According to revTPSS, Ca2TiReO6 (Fm-3m) has a density of electronic states g(E) within roughly 0.2 eV on either side of the Fermi level of 0.407 states/eV per atom.
At the PBE level, InAuO (Cmme) shows a density of electronic states g(E) within roughly 0.2 eV on either side of the Fermi level of 0.082 states/eV per atom.
At the PBE level, manganese monosulfide (P63/mmc) (remark: not the ground state) shows a density of electronic states g(E) within roughly 0.2 eV on either side of the Fermi level of 0.755 states/eV per atom, a DOS spin polarization near EF of -19.23 % and a max. atomic spin moment ms of 2.181 μ_B. As measured, MnS (α, Fm-3m) has an ordered moment of 5 μB (for Mn, low temperature, neutron diffraction).
According to r2SCAN+rVV10, HfTa2NbC4 (Cm) (-2.25% biaxial strain in the (001) plane) has a density of electronic states g(E) within roughly 0.2 eV on either side of the Fermi level of 0.292 states/eV per atom.
At the LDA level, TiNbRh4 (F-43m) (on the lattice of TiNbCo4) shows a density of electronic states g(E) within roughly 0.2 eV on either side of the Fermi level of 1.062 states/eV per atom.
At the PBEsol level, In2GaSb3 (P3m1) (-3% uniaxial strain along [0001], other dimensions held) shows a density of electronic states g(E) within roughly 0.2 eV on either side of the Fermi level of 0.037 states/eV per atom, a ΔE vs. the undeformed cell of 8.417 meV per atom and a σ (uniaxial, tension positive) of -2.711 GPa.
According to PBE, CaGaAl2As (P3m1) (-3% uniaxial strain along [0001], other dimensions held) has a density of electronic states g(E) within roughly 0.2 eV on either side of the Fermi level of 0.234 states/eV per atom, a ΔE vs. the undeformed cell of 5.652 meV per atom and a σ (uniaxial, tension positive) of -2.611 GPa.
According to PBE, PtNiCuAl (P4mm) has a density of electronic states g(E) within roughly 0.2 eV on either side of the Fermi level of 0.492 states/eV per atom and a ⟨vF⟩ of 4.494 10⁵ m/s.
At the PBE level, Ir (Im-3m) shows a density of electronic states g(E) within roughly 0.2 eV on either side of the Fermi level of 1.593 states/eV per atom, a ⟨vF⟩ of 4.202 10⁵ m/s, a DOS spin polarization near EF of -20.99 %, a max. atomic spin moment ms of 0.582 μ_B and an energy relative to fcc of 624.3 meV per atom.
At the PBE level, Sr2RuNbO6 (P4/mmm) (+1.6% biaxial strain in the (110) plane, other dimensions held) shows a density of electronic states g(E) within roughly 0.2 eV on either side of the Fermi level of 0.245 states/eV per atom, a DOS spin polarization near EF of -47.16 %, a max. atomic spin moment ms of 0.907 μ_B, a ΔE vs. the undeformed cell of 7.289 meV per atom and a mean biaxial stress (tension positive) of 5.735 GPa.
According to LDA, ZrHf3Si4 (Pm) has a density of electronic states g(E) within roughly 0.2 eV on either side of the Fermi level of 0.235 states/eV per atom.
According to revTPSS, Ta3NbC4 (Pmmm) has a density of electronic states g(E) within roughly 0.2 eV on either side of the Fermi level of 0.313 states/eV per atom.